Task: estimate the DFT-r2SCAN result for V_{As} (q = 0) (site 2 of 2) in Al3N2As (space group No. 156) (48-atom cell, from the pure elements).
Answer: formation energy E_f -0.29 eV

Task: estimate the DFT-HSE06 result for Li_{P} (q = 0) (5-fold site) in LiAuP2 (space group No. 9) (32-atom cell, from the pure elements) (remark: doubtful: it includes the strain energy of another functional's geometry).
Answer: formation energy E_f 1.35 eV

Task: estimate the DFT-r2SCAN result for Pt_{La} (q = 0) (next to 3 Au and 10 Zn) in La2PtAuZn4 (space group No. 38) (32-atom cell, from the pure elements).
Answer: formation energy E_f 1.83 eV

Task: estimate the r2SCAN+SOC result for a neutral Se interstitial in YTlSeTe (space group P-6m2) (32-atom cell, from the pure elements) (remark: doubtful: it includes the strain energy of another functional's geometry).
Answer: formation energy E_f 0.33 eV

Q: What does r2SCAN+SOC give for H_{i} (q = 0) in Mg2Cd3S3Te2 (space group No. 8) (30-atom cell, from the pure elements) (remark: doubtful: it includes the strain energy of another functional's geometry)?
A: The formation energy E_f is 1.08 eV.

Task: estimate the DFT-r2SCAN result for Cu_{Mg} (q = 0) (12-fold site) in Mg2ScCu (space group No. 99) (32-atom cell, from the pure elements).
Answer: formation energy E_f 0.39 eV

Task: estimate the DFT-r2SCAN result for Sb_{P} (q = 0) in Ti4C2SbP (space group No. 187) (32-atom cell, from the pure elements).
Answer: formation energy E_f 2.41 eV

Q: What does DFT-r2SCAN give for V_{Se} (q = 0) (site 4 of 5) in Ga8Se5S3 (space group No. 156) (48-atom cell, from the pure elements) (remark: doubtful: it includes the strain energy of another functional's geometry)?
A: The formation energy E_f is 2.86 eV.

Task: estimate the DFT-HSE06 result for V_{In} (q = 0) (11-fold site) in LaAgIn5 (space group No. 123) (28-atom cell, from the pure elements) (remark: doubtful: it includes the strain energy of another functional's geometry).
Answer: formation energy E_f 0.82 eV

Task: estimate the DFT-PBEsol result for a neutral Ta vacancy in Ti6TaSiC4 (space group P-6m2) (48-atom cell, from the pure elements).
Answer: formation energy E_f 2.43 eV

Task: estimate the MACE-MPA-0 (machine-learned potential) result for Se_{S} (q = 0) (site 2 of 2) in Hf4S2Se5Te (space group No. 156) (48-atom cell, from the pure elements) (remark: doubtful: it includes the strain energy of another functional's geometry).
Answer: formation energy E_f 0.32 eV

Task: estimate the r2SCAN+D3(BJ)-ATM result for As_{i} (q = 0) in Y8As4PSe3 (space group No. 166) (32-atom cell, from the pure elements).
Answer: formation energy E_f 3.50 eV

Q: What does DFT-r2SCAN give for I_{Te} (q = 0) in K2TeBr4I2 (space group No. 87) (36-atom cell, from the pure elements)?
A: The formation energy E_f is 2.53 eV.

Task: estimate the DFT-r2SCAN result for a neutral W vacancy (next to 4 Se and 2 Te) in Ta2W2Se7Te (space group Pm) (24-atom cell, from the pure elements) (remark: doubtful: it includes the strain energy of another functional's geometry).
Answer: formation energy E_f 2.40 eV

Q: What does DFT-r2SCAN give for V_{K} (q = 0) in Rb2KNbO4 (space group No. 121) (40-atom cell, from the pure elements)?
A: The formation energy E_f is 4.09 eV.

Q: What does DFT-HSE06 give for V_{C} (q = 0) (site 1 of 2) in Hf6ZrC3N4 (space group No. 12) (42-atom cell, from the pure elements) (remark: doubtful: it includes the strain energy of another functional's geometry)?
A: The formation energy E_f is 1.91 eV.

Task: estimate the PET-OMAD-S (machine-learned potential) result for a neutral Sc-on-La antisite (site 1 of 2) in La3Y2ScTe6 (space group C2/m) (36-atom cell, from the pure elements).
Answer: formation energy E_f 0.90 eV

Task: estimate the DFT-PBEsol result for V_{Fe} (q = 0) (site 3 of 6) in MnFe9CoPt (space group No. 99) (24-atom cell, from the pure elements).
Answer: formation energy E_f 2.48 eV

Q: What does PET-OMAD-S (machine-learned potential) give for S_{i} (q = 0) in In5S8 (space group No. 119) (26-atom cell, S-rich)?
A: The formation energy E_f is -1.06 eV.

Q: What does DFT-r2SCAN give for V_{Sr} (q = 0) in Sr2RuGaN (space group No. 123) (30-atom cell, from the pure elements)?
A: The formation energy E_f is 0.87 eV.

Task: estimate the DFT-PBEsol result for V_{N} (q = 0) in Zr5N2 (space group No. 2) (28-atom cell, N-rich).
Answer: formation energy E_f 4.23 eV

Q: What does r2SCAN+D3(BJ)-ATM give for a neutral Br-on-S antisite in Cs2NbSBr5 (space group I4mm) (36-atom cell, from the pure elements)?
A: The formation energy E_f is -0.53 eV.

Task: estimate the DFT-PBEsol result for C_{i} (q = 0) in HfTi2Ge2 (space group No. 127) (30-atom cell, from the pure elements).
Answer: formation energy E_f 0.24 eV

Q: What does r2SCAN+D3(BJ) give for a neutral Sb vacancy (site 3 of 5) in Sb10Se3 (space group R-3m) (52-atom cell, Sb-rich)?
A: The formation energy E_f is 1.97 eV.

Task: estimate the MS-B86bl result for He_{i} (q = 0) in LiRuF6 (space group No. 149) (24-atom cell, from the pure elements) (remark: doubtful: it includes the strain energy of another functional's geometry).
Answer: formation energy E_f 0.97 eV

Task: estimate the DFT-PBEsol result for V_{As} (q = 0) in RaAs2O6 (space group No. 162) (27-atom cell, from the pure elements).
Answer: formation energy E_f 12.01 eV

Task: estimate the DFT (LDA) result for a neutral Sn vacancy (site 3 of 5) in Mg3Sn5O8 (space group Pm) (32-atom cell, from the pure elements) (remark: doubtful: it includes the strain energy of another functional's geometry).
Answer: formation energy E_f 2.45 eV

Q: What does DFT-PBEsol give for V_{Ag} (q = 0) (site 2 of 2) in AgS2 (space group No. 9) (36-atom cell, S-rich)?
A: The formation energy E_f is 0.91 eV.

Q: What does DFT-HSE06 give for In_{i} (q = 0) in Y3AgIn5 (space group No. 157) (27-atom cell, from the pure elements) (remark: doubtful: it includes the strain energy of another functional's geometry)?
A: The formation energy E_f is 2.77 eV.

Task: estimate the DFT-r2SCAN result for V_{Fe} (q = 0) (next to 8 Fe) in Fe11Ge5 (space group No. 221) (32-atom cell, Ge-rich).
Answer: formation energy E_f 0.54 eV

Task: estimate the GAM result for Hf_{Nb} (q = 0) in Hf2Nb2CN3 (space group No. 123) (32-atom cell, from the pure elements) (remark: doubtful: it includes the strain energy of another functional's geometry).
Answer: formation energy E_f -1.36 eV

Task: estimate the r2SCAN+D3(BJ) result for a neutral F interstitial in RbAuF6 (space group R-3) (24-atom cell, from the pure elements) (remark: doubtful: it includes the strain energy of another functional's geometry).
Answer: formation energy E_f 0.69 eV